Calculated properties

ZnSnSbAs in R3m, holes by HSE06 + spin-orbit coupling => Seebeck coefficient at 900 K and a carrier concentration of 1e+18 cm⁻³ -71 μV/K, Seebeck coefficient at 900 K and a carrier concentration of 1e+19 cm⁻³ 91 μV/K, Seebeck coefficient at 900 K and a carrier concentration of 1e+20 cm⁻³ 175 μV/K